formula; space group; system; method; calculated bandgap energy [eV]
orthorhombic BaCaO₂ (barium calcium oxide); Pnma; (010) facet, d_slab = 7.3 Å; DFT-r2SCAN; 1.96
tetragonal NaAlSe₂ (sodium aluminum selenide); I4/mcm; (100) facet, d_slab = 7.5 Å; GW (G₀W₀@r2SCAN); 4.83
orthorhombic SrMg₂AsP; Cmmm; -; TPSS; 0.51
rhombohedral CuGaSnSiO₆; R3; -; LAK; 0.22